Calculated properties

GaAlN$_{2}$ (No. 123), +3% strain along the [100] axis, no transverse cell relaxation / SCAN0 / theoretical band gap 3.31 eV
Rb2NaAgTiTe4 (C222) / r²SCAN / density 4.190 g/cm³ / mean distance to the nearest neighbour 2.961 Å / lattice constant a 7.237 Å / lattice constant b 14.72 Å / lattice constant c 6.399 Å / mean distance from the Te site to its 3 nearest neighbours 2.826 Å
W$_{2}$MoGeC$_{4}$ (No. 156), +0.5% equibiaxial strain in (11$\bar{2}$0) / GGA-PBEsol / density of states within about 0.2 eV of the Fermi level 0.494 states/eV per atom / energy relative to the unstrained cell 0.622 meV/atom / mean in-plane stress, positive in tension 1.698 GPa
FeB$_{4}$ (No. 71) / GGA-PBEsol / lowest optical phonon at the zone centre (negative if imaginary) 405.4 cm⁻¹
CaIn$_{3}$ (No. 221) / PBEsol+D3(BJ) / volume 23.4 Å³/atom
KIrSe$_{2}$ (No. 166) / GGA-PBEsol / elastic constant C13 36.78 GPa / elastic constant C33 65.51 GPa / elastic constant C44 29.65 GPa / Poisson's ratio (Hill average) 0.266 / longitudinal speed of sound in a polycrystal 3.854 km/s / transverse speed of sound in a polycrystal 2.177 km/s
Mg$_{3}$Y$_{2}$Hf (No. 123) / r²SCAN / phonon-limited resistivity at 300 K 77.5 μΩ cm
1T-VSe$_{2}$, [0001] axis strained uniaxially by -1% / HSE06+D3(BJ) / theoretical band gap 0.00 eV
InAl$_{3}$Sb$_{4}$ (No. 25) / HSE / theoretical smallest direct gap 1.674 eV
Mg$_{2}$InSc$_{3}$Cu$_{6}$ (No. 71) / MS-PBEl (remark: doubtful: it includes the strain energy of another functional's geometry) / energy of mixing from MgScCu2 and InScCu2 in the Fm-3m structure 2.098 meV/atom
BaGa$_{2}$PbO$_{6}$ (No. 148) / mTASK / theoretical smallest direct gap 3.946 eV
CoPt$_{2}$NiSi$_{2}$ (No. 160) / r2SCAN+rVV10 / density of states within about 0.2 eV of the Fermi level 0.319 states/eV per atom